Formula, System, Functional, Remark, Result
CH3CH2CH2CH3(ads) → CH3CH2CH2CH2(ads) + H(ads) on the Ru(10-15) surface, -, rev-vdW-DF2, not checked against measurements, reaction energy for separately adsorbed reactants and products -0.33 eV
Mo(110) with a terrace F coverage of 3.6 nm⁻², "etch step *MoF4 + *F → MoF5(g) (the Mo is an adatom, and takes F from the terrace), 1.12 nm^2 surface supercell", rev-vdW-DF2//r2SCAN+rVV10, not checked against measurements; its electronic state is in doubt, ΔE_rxn before desorption of the products 0.75 eV